| compound | symmetry | system | method | result |
|---|---|---|---|---|
| Zr-Ga compound Zr<sub>3</sub>Ga<sub>2</sub> | #127 | - | PBEsol | formation energy -0.59 eV per atom |
| AlB<sub>4</sub>Sb<sub>3</sub>As<sub>2</sub> | #160 | uniaxial strain ∥ [11-20]: +1.5% | PBEsol | lattice constant a 3.601 Å; lattice constant c 47.38 Å; density 5.435 g/cm³; mean distance to the nearest neighbour 2.207 Å; shortest distance from As to its first shell of neighbours 2.063 Å; longest distance from As to its first shell of neighbours 2.191 Å |
| barium strontium iridium oxide Ba<sub>2</sub>SrIrO<sub>6</sub> | #225 | - | GAM | net magnetic moment 0.30 μB per atom |
| wurtz-kesterite Li<sub>2</sub>ZnSnS<sub>4</sub> | - | - | r2SCAN+rVV10 | mean electron effective mass 0.42 electron masses |